{"formula": "RuB", "sg": "P-6m2", "case": "(30-31) surface", "xc": "r²SCAN", "γ_surf [J/m^2]": 3.1}
{"formula": "U8VMo2Tc", "sg": "Pmmm", "case": "(112) surface", "xc": "LDA", "γ_surf [J/m^2]": 2.5}
{"formula": "HfNi3Y4O14", "sg": "R-3m", "case": "(10-17) surface, no spin", "xc": "r2SCAN+U", "remark": "may be polar", "γ_surf [J/m^2]": 1.5}
{"formula": "Ni4ZrScB4C2", "sg": "P4mm", "case": "(111) surface, no spin", "xc": "r²SCAN", "γ_surf [J/m^2]": 2.0}
{"formula": "Sc7Se3S5", "sg": "R3m", "case": "(01-12) surface", "xc": "r²SCAN", "γ_surf [J/m^2]": 0.6}
{"formula": "Ta2Ru4ZnSn", "sg": "Fd-3m", "case": "(110) surface", "xc": "r²SCAN", "γ_surf [J/m^2]": 2.5}
{"formula": "CdSnI6", "sg": "R3", "case": "(2-1-16) surface", "xc": "r2SCAN+rVV10", "γ_surf [J/m^2]": 0.2}
{"formula": "CuPd3O4", "sg": "Pmna", "case": "(101) surface", "xc": "r2SCAN+rVV10", "γ_surf [J/m^2]": 1.7}